First-principles data

BaSrPo2 [P4/mmm] by hybrid DFT (HSE06) → theoretical density 6.157 g/cm^3, average nearest-neighbor distance 3.513 Å, mean separation ⟨d⟩ between barium and its 6 closest neighbors 3.513 Å, mean separation ⟨d⟩ between strontium and its 6 closest neighbors 3.513 Å
ordered NaSe0.75S0.25 [P3m1] by DFT (PBEsol) → theoretical density 3.138 g/cm^3, average nearest-neighbor distance 2.664 Å, a-axis length 4.604 Å, lattice constant c 10.40 Å, mean Se NN distance 2.407 Å, mean S NN distance 2.313 Å
ordered PtSe1.5S0.5 [P2/m] by HSE06+D3 → theoretical density 8.690 g/cm^3, average nearest-neighbor distance 2.437 Å, a-axis length 6.324 Å, b 3.651 Å, lattice constant c 11.12 Å, β angle of the conventional unit cell 101.1 degrees
Ba3As2O2Se6 [P-3m1] by DFT (r2SCAN) → theoretical density 4.662 g/cm^3, average nearest-neighbor distance 2.226 Å, a-axis length 7.359 Å, lattice constant c 8.109 Å, mean As NN distance 1.689 Å
Sc4Hf3TiIr6 [Cm] by DFT (r2SCAN) → theoretical density 12.21 g/cm^3, average nearest-neighbor distance 2.727 Å, a-axis length 15.12 Å, b 4.497 Å, lattice constant c 7.784 Å, β angle of the conventional unit cell 99.89 degrees
CdIn2Sn6 [Immm] by DFT (PBEsol) → theoretical density 7.590 g/cm^3, average nearest-neighbor distance 3.273 Å, a-axis length 4.588 Å, b 10.01 Å, lattice constant c 10.05 Å, mean separation ⟨d⟩ between indium and its 12 closest neighbors 3.322 Å
WSe3 [Cmcm] by r2SCAN+rVV10 → theoretical density 7.118 g/cm^3, average nearest-neighbor distance 2.382 Å, a-axis length 4.815 Å, lattice constant c 4.899 Å, mean separation ⟨d⟩ between tungsten and its 5 closest neighbors 2.462 Å
SrCaZn2O4 [Pmn21] by DFT (r2SCAN) → theoretical density 5.175 g/cm^3, average nearest-neighbor distance 2.094 Å, a-axis length 3.267 Å, b 5.745 Å, lattice constant c 11.03 Å, mean separation ⟨d⟩ between strontium and its 7 closest neighbors 2.566 Å